Compound & Symmetry & Case & Theory & Remark & Result \\
\hline
In8Ga3 & C2/m & on the lattice of In8Sn3 & DFT-r2SCAN & doubtful: the k-mesh, or the interpolation on it, may be too coarse & near-Fermi-level density of states (DOS, window half-width ≈ 0.4 eV) 0.473 states/eV per atom \\
Ca$_2$Fe$_2$Ge$_2$N & C2/m & - & DFT-r2SCAN & - & near-Fermi-level density of states (DOS, window half-width ≈ 0.2 eV) 0.446 states/eV per atom \\
Ru$_3$PtAl$_4$ & R-3m & - & DFT-HSE06 & - & near-Fermi-level density of states (DOS, window half-width ≈ 0.2 eV) 0.193 states/eV per atom \\
OsSe$_2$Br$_{12}$ & C2/m & - & optB88-vdW & - & computed E$_{gap}$ 0.0 eV \\